DD-PBE0 on HSE06 geometries predicts that the Si–vacancy complex (Si_Ga–V_Ga) in GaP (charge +1, spin 3/2, about Cs symmetry, nucleus: P with 4 Ga at 2.36 to 2.37 Å, 6.7 Å from the atom with the most spin, mean of 2 alike) (remark: the ground state is unsure; the isotropic part lacks core polarization) has an isotropic ³¹P hyperfine coupling a of 11.6 MHz and an axial ³¹P hyperfine coupling b (A∥ = a + 2b) of 6.32 MHz.
HSE06 predicts that an interstitial H atom in InP (charge 0, spin 1/2, about C3v symmetry, nucleus: P with 4 In at 2.55 to 2.58 Å, 2.58 Å from the atom with the most spin, mean of 3 alike) (remark: this charge is never the stable one; the isotropic part lacks core polarization) has an isotropic ³¹P hyperfine coupling a of 166 MHz and an axial ³¹P hyperfine coupling b (A∥ = a + 2b) of 18.6 MHz.
r²SCAN on HSE06 geometries predicts that P on Ge's site next to Y on Ge's site in alpha-quartz GeO2 (P3121) (charge +1, spin 1/2, about C1 symmetry, nucleus: P with 4 O at 1.49 to 1.56 Å, part of the defect, 3.65 Å from the atom with the most spin) (remark: a lower, rearranged state exists; the isotropic part lacks core polarization) has an isotropic ³¹P hyperfine coupling a of -0.77 MHz and an axial ³¹P hyperfine coupling b (A∥ = a + 2b) of 0.57 MHz.
HSE06 predicts that the Al–P complex (Al_Si–P_Si) in Si2N2O (No. 36) (charge +1, spin 1/2, about C1 symmetry, nucleus: P with 1 O at 1.52 Å and 3 N at 1.64 to 1.65 Å, part of the defect, 4.05 Å from the atom with the most spin) (remark: the isotropic part lacks core polarization) has an isotropic ³¹P hyperfine coupling a of -1.03 MHz and an axial ³¹P hyperfine coupling b (A∥ = a + 2b) of 0.40 MHz.
DD-PBE0 on HSE06 geometries gives the Al–P complex (Al_Si–P_Si) in zircon-type HfSiO4 (charge +1, spin 1/2, about Cs symmetry, nucleus: P with 4 O at 1.54 Å, part of the defect, 5.23 Å from the atom with the most spin) (remark: the isotropic part lacks core polarization) an isotropic ³¹P hyperfine coupling a of -0.03 MHz and an axial ³¹P hyperfine coupling b (A∥ = a + 2b) of 0.21 MHz.
r²SCAN on HSE06 geometries predicts that the P–Ti complex (P_C–Ti_Si) in 4H-SiC (4H polytype, charge 0, spin 1/2, on the quasi-cubic site of C and the quasi-cubic site of Si, about Cs symmetry, nucleus: P with 3 Si at 2.15 to 2.16 Å and 1 Ti at 2.36 Å, part of the defect, 2.36 Å from the atom with the most spin) (remark: not fully relaxed; the isotropic part lacks core polarization) has an isotropic ³¹P hyperfine coupling a of -60.2 MHz and an axial ³¹P hyperfine coupling b (A∥ = a + 2b) of 0.49 MHz.